Calculated properties

1. AlH₂Cl on Al-terminated RuAl(100): rev-vdW-DF2 (remark: this method missed its lab check on binding energies) harmonic free energy of adsorption at 10 Pa and 200 °C -1.09 eV, harmonic free energy of adsorption at 10 Pa and 300 °C -0.82 eV, harmonic free energy of adsorption at 10 Pa and 400 °C -0.56 eV
2. SiF₂(ads) on W(110): optB88-vdW//rev-vdW-DF2 (remark: the same calculation in rev-vdW-DF2 missed its lab check on binding energies) harmonic free energy of adsorption at 10 Pa and 200 °C -1.12 eV, harmonic free energy of adsorption at 10 Pa and 300 °C -0.87 eV, harmonic free energy of adsorption at 10 Pa and 400 °C -0.62 eV
3. CH₂CCH₂(ads) on Ir(211): RPBE//rev-vdW-DF2 (remark: the same calculation in rev-vdW-DF2 missed its lab check on binding energies) harmonic free energy of adsorption at 10 Pa and 200 °C -0.70 eV, harmonic free energy of adsorption at 10 Pa and 300 °C -0.42 eV, harmonic free energy of adsorption at 10 Pa and 400 °C -0.14 eV
4. Al(CH₃)ClF on Al/Ir-terminated IrAl(110): RPBE//rev-vdW-DF2 (remark: the same calculation in rev-vdW-DF2 missed its lab check on binding energies) harmonic free energy of adsorption at 10 Pa and 200 °C 0.23 eV, harmonic free energy of adsorption at 10 Pa and 300 °C 0.51 eV, harmonic free energy of adsorption at 10 Pa and 400 °C 0.79 eV
5. HN(CH₃)₂ adsorbed on the Si-terminated TiSi(210) surface (b < c < a): optB88-vdW//rev-vdW-DF2 (remark: the same calculation in rev-vdW-DF2 missed its lab check on binding energies) harmonic free energy of adsorption at 10 Pa and 200 °C -0.16 eV, harmonic free energy of adsorption at 10 Pa and 300 °C 0.09 eV, harmonic free energy of adsorption at 10 Pa and 400 °C 0.35 eV
6. SiFI₃ adsorption on Ru/Si-terminated CsCl-type RuSi(110): r2SCAN+rVV10//rev-vdW-DF2 (remark: the same calculation in rev-vdW-DF2 missed its lab check on binding energies; some starts fell apart, so it may be short-lived) harmonic free energy of adsorption at 10 Pa and 200 °C 0.14 eV, harmonic free energy of adsorption at 10 Pa and 300 °C 0.41 eV, harmonic free energy of adsorption at 10 Pa and 400 °C 0.68 eV
7. AlCl(ads) on Cu(111): RPBE//rev-vdW-DF2 (remark: the same calculation in rev-vdW-DF2 missed its lab check on binding energies) harmonic free energy of adsorption at 10 Pa and 200 °C -0.62 eV, harmonic free energy of adsorption at 10 Pa and 300 °C -0.39 eV, harmonic free energy of adsorption at 10 Pa and 400 °C -0.16 eV
8. AlFI₂ on Al/Ni-terminated NiAl(110): optB88-vdW//rev-vdW-DF2 (remark: the same calculation in rev-vdW-DF2 missed its lab check on binding energies; a bond is so stretched that an adsorbate may be little more than its pieces; some starts fell apart, so it may be short-lived) harmonic free energy of adsorption at 10 Pa and 200 °C -0.75 eV, harmonic free energy of adsorption at 10 Pa and 300 °C -0.48 eV, harmonic free energy of adsorption at 10 Pa and 400 °C -0.21 eV
9. MoF₆ on Si-terminated Mo₃Si(110): RPBE//rev-vdW-DF2 (remark: the same calculation in rev-vdW-DF2 missed its lab check on binding energies) harmonic free energy of adsorption at 10 Pa and 200 °C -0.12 eV, harmonic free energy of adsorption at 10 Pa and 300 °C 0.11 eV, harmonic free energy of adsorption at 10 Pa and 400 °C 0.33 eV
10. cyclo[CH(SiH₃)CHCHCHCH]* on Co/Si-terminated CoSi(100): RPBE//rev-vdW-DF2 (remark: the same calculation in rev-vdW-DF2 missed its lab check on binding energies; some starts fell apart, so it may be short-lived) harmonic free energy of adsorption at 10 Pa and 200 °C 0.68 eV, harmonic free energy of adsorption at 10 Pa and 300 °C 0.97 eV, harmonic free energy of adsorption at 10 Pa and 400 °C 1.25 eV
11. PhEt adsorbed on Mo(321), PhEt: ethylbenzene: optB88-vdW//rev-vdW-DF2 (remark: the same calculation in rev-vdW-DF2 missed its lab check on binding energies) harmonic free energy of adsorption at 10 Pa and 200 °C -1.09 eV, harmonic free energy of adsorption at 10 Pa and 300 °C -0.80 eV, harmonic free energy of adsorption at 10 Pa and 400 °C -0.51 eV
12. SiCl4 adsorbed on Co(0001): optB88-vdW//rev-vdW-DF2 (remark: the same calculation in rev-vdW-DF2 missed its lab check on binding energies) harmonic free energy of adsorption at 10 Pa and 200 °C 0.62 eV, harmonic free energy of adsorption at 10 Pa and 300 °C 0.85 eV, harmonic free energy of adsorption at 10 Pa and 400 °C 1.07 eV
13. ScCp3 adsorbed on Sc/Si-terminated ScSi(010) (axes c < a < b): r2SCAN+rVV10//rev-vdW-DF2 (remark: the same calculation in rev-vdW-DF2 missed its lab check on binding energies) harmonic free energy of adsorption at 10 Pa and 200 °C -0.29 eV, harmonic free energy of adsorption at 10 Pa and 300 °C -0.02 eV, harmonic free energy of adsorption at 10 Pa and 400 °C 0.25 eV
14. CH₃NCH₂ on Al/Rh-terminated RhAl(110): optB88-vdW//rev-vdW-DF2 (remark: the same calculation in rev-vdW-DF2 missed its lab check on binding energies) harmonic free energy of adsorption at 10 Pa and 200 °C 0.06 eV, harmonic free energy of adsorption at 10 Pa and 300 °C 0.33 eV, harmonic free energy of adsorption at 10 Pa and 400 °C 0.61 eV
15. Al(CH3CH(CH3)O)(N(CH3)2)2 adsorbed on Al-terminated Al3Ti(110): r2SCAN+rVV10//rev-vdW-DF2 (remark: the same calculation in rev-vdW-DF2 missed its lab check on binding energies) harmonic free energy of adsorption at 10 Pa and 200 °C -1.48 eV, harmonic free energy of adsorption at 10 Pa and 300 °C -1.13 eV, harmonic free energy of adsorption at 10 Pa and 400 °C -0.77 eV
16. cyclo[CH₂CH₂CH₂CH₂CHCH]* on N/Ti-terminated TiN(100): rev-vdW-DF2 (remark: this method missed its lab check on binding energies) harmonic free energy of adsorption at 10 Pa and 200 °C 0.56 eV, harmonic free energy of adsorption at 10 Pa and 300 °C 0.80 eV, harmonic free energy of adsorption at 10 Pa and 400 °C 1.04 eV
17. CH₃Br/TiSi₂(021) adsorption system (C49 phase, Si outermost layer, axes ordered a < c < b): optB88-vdW//rev-vdW-DF2 (remark: the same calculation in rev-vdW-DF2 missed its lab check on binding energies) harmonic free energy of adsorption at 10 Pa and 200 °C 0.70 eV, harmonic free energy of adsorption at 10 Pa and 300 °C 0.92 eV, harmonic free energy of adsorption at 10 Pa and 400 °C 1.14 eV
18. SiH₃N(C(CH₃)(NCH(CH₃)₂))(CH(CH₃)₂)* on Co/Si-terminated CoSi₂(110): rev-vdW-DF2 (remark: this method missed its lab check on binding energies; some starts fell apart, so it may be short-lived) harmonic free energy of adsorption at 10 Pa and 200 °C 0.68 eV, harmonic free energy of adsorption at 10 Pa and 300 °C 0.97 eV, harmonic free energy of adsorption at 10 Pa and 400 °C 1.26 eV
19. SiF₂I₂ on δ-Ni₂Si(100), Ni-terminated, in the b < a < c axis setting: r2SCAN+rVV10//rev-vdW-DF2 (remark: the same calculation in rev-vdW-DF2 missed its lab check on binding energies) harmonic free energy of adsorption at 10 Pa and 200 °C -0.29 eV, harmonic free energy of adsorption at 10 Pa and 300 °C -0.03 eV, harmonic free energy of adsorption at 10 Pa and 400 °C 0.24 eV
20. vtms adsorbed on Al-terminated θ-CuAl2(001), vtms: vinyltrimethylsilane, SiC5H12: rev-vdW-DF2 (remark: this method missed its lab check on binding energies) harmonic free energy of adsorption at 10 Pa and 200 °C -0.10 eV, harmonic free energy of adsorption at 10 Pa and 300 °C 0.18 eV, harmonic free energy of adsorption at 10 Pa and 400 °C 0.47 eV
21. Al(acac)Cl₂ fragment (acac = acetylacetonate) on the Al/Co-terminated CoAl(110) surface, acac: acetylacetonate: rev-vdW-DF2 (remark: this method missed its lab check on binding energies) harmonic free energy of adsorption at 10 Pa and 200 °C -0.58 eV, harmonic free energy of adsorption at 10 Pa and 300 °C -0.25 eV, harmonic free energy of adsorption at 10 Pa and 400 °C 0.07 eV
22. Al(CH₃)ClI on Al-terminated Al₃Ta(110): RPBE//rev-vdW-DF2 (remark: the same calculation in rev-vdW-DF2 missed its lab check on binding energies) harmonic free energy of adsorption at 10 Pa and 200 °C 0.20 eV, harmonic free energy of adsorption at 10 Pa and 300 °C 0.48 eV, harmonic free energy of adsorption at 10 Pa and 400 °C 0.75 eV
23. 1,3-cyclohexadiene adsorbed on Ru(101̄1), chd: 1,3-cyclohexadiene: RPBE//rev-vdW-DF2 (remark: the same calculation in rev-vdW-DF2 missed its lab check on binding energies; some starts fell apart, so it may be short-lived) harmonic free energy of adsorption at 10 Pa and 200 °C 0.44 eV, harmonic free energy of adsorption at 10 Pa and 300 °C 0.74 eV, harmonic free energy of adsorption at 10 Pa and 400 °C 1.03 eV
24. SiCl₂I₂ on Si-terminated RhSi(011) (MnP prototype, axes b < a < c): rev-vdW-DF2 (remark: this method missed its lab check on binding energies) harmonic free energy of adsorption at 10 Pa and 200 °C 0.42 eV, harmonic free energy of adsorption at 10 Pa and 300 °C 0.68 eV, harmonic free energy of adsorption at 10 Pa and 400 °C 0.93 eV